Task: estimate the HSE06 ΔSCF on r²SCAN+rVV10 geometries result for a C atom (bonded to H and 2 C; one of 5 alike) of intact adsorbed aniline on amorphous InGaZnO4 with 6.9 OH groups/nm² (coverage 0.86 per nm²) (remark: not checked against measurements; one small patch, and a learned potential made the glass; the surface is metastable, as it has a lower form).
Answer: core-level C 1s binding-energy shift (relative to C bonded to H and 2 C in gaseous aniline, 1.39 and 1.39 Å from its heavy neighbours) 0.20 eV